Computed values

| Formula | Case | Theory | Remark | Reaction energy of the conversion [eV] |
|---|---|---|---|---|
| adsorbate-free MgO(100) | reaction Mg* + In(CH3)3(g) → [1 In in Mg's place, with 1 CH3 adsorbed]* + Mg(CH3)2(g) at a top Mg atom (originally bonded to 5 O), 1.41 nm² slab cell | r2SCAN+rVV10 | not checked against measurements | 2.19 |
| uncovered (110) surface of TiO2 in the rutile structure | reaction Ti* + NbCl5(g) → [1 Nb in Ti's place, with 1 Cl adsorbed]* + TiCl4(g) at a top Ti atom (originally bonded to 5 O), 1.15 nm² slab cell | r2SCAN+rVV10 | not checked against measurements; sensitive to the slab's thickness | -0.79 |
| unmodified β-Ga2O3(010) surface | reaction Ga* + TiF4(g) → [1 Ti in Ga's place, with 1 F adsorbed]* + GaF3(g) at a top Ga atom (originally bonded to 3 O), 1.37 nm² slab cell | rev-vdW-DF2//r2SCAN+rVV10 | not checked against measurements; the surface is metastable, as it has a lower form | 0.17 |
| clean bixbyite In2O3(111) | reaction In* + NbF5(g) → [1 Nb in In's place, with 2 F adsorbed]* + InF3(g) at a top In atom (originally bonded to 5 O), 1.78 nm² slab cell | rev-vdW-DF2//r2SCAN+rVV10 | not checked against measurements | 0.44 |
| pristine hexagonal La2O3(0001) | reaction La* + AlCl3(g) → [1 Al in La's place]* + LaCl3(g) at a top La atom (originally bonded to 6 O), 1.20 nm² slab cell | RPBE//r2SCAN+rVV10 | not checked against measurements | 0.30 |
| clean bixbyite Y2O3(111) | reaction Y* + AlCl3(g) → [1 Al in Y's place]* + YCl3(g) at a top Y atom (originally bonded to 5 O), 1.94 nm² slab cell | RPBE//r2SCAN+rVV10 | not checked against measurements | 0.38 |
| bare monoclinic HfO2(-111) | reaction Hf* + TiCl4(g) → [1 Ti in Hf's place]* + HfCl4(g) at a top Hf atom (originally bonded to 6 O), 1.31 nm² cell | HSE06-D3(BJ)//r2SCAN+rVV10 | not checked against measurements | 0.65 |
| bare a-Al2O3 | reaction Al* + HfCl4(g) → [1 Hf in Al's place, with 1 Cl adsorbed]* + AlCl3(g) at a top Al atom (originally bonded to 3 O), 1.11 nm² slab cell | rev-vdW-DF2//r2SCAN+rVV10 | not checked against measurements; one patch of a glass that a learned potential made | -0.05 |
| uncovered (110) surface of SnO2 in the rutile structure | reaction Sn* + 2 AlCl3(g) → [2 Al in Sn's place, with 2 Cl adsorbed]* + SnCl4(g) at a top Sn atom (originally bonded to 5 O), 1.29 nm² slab cell | ωB97M-V//r2SCAN+rVV10 | not checked against measurements; sensitive to the slab's thickness; the new atom lies far from the old one's site | -4.82 |
| bare (10-10) surface of wurtzite ZnO | reaction Zn* + ZrCl4(g) → [1 Zr in Zn's place, with 2 Cl adsorbed]* + ZnCl2(g) at a top Zn atom (originally bonded to 3 O), 1.34 nm² slab cell | r2SCAN+rVV10 | not checked against measurements | -2.75 |
| adsorbate-free NiO(100) | reaction Ni* + NbF5(g) → [1 Nb in Ni's place, with 3 F adsorbed]* + NiF2(g) at a top Ni atom (originally bonded to 5 O), 1.38 nm² slab cell | HSE06-D3(BJ)//r2SCAN+rVV10 | not checked against measurements | 0.95 |
| clean m-ZrO2(-111) | reaction Zr* + NbF5(g) → [1 Nb in Zr's place, with 1 F adsorbed]* + ZrF4(g) at a top Zr atom (originally bonded to 6 O), 1.33 nm² slab cell | HSE06-D3(BJ)//r2SCAN+rVV10 | not checked against measurements | -0.66 |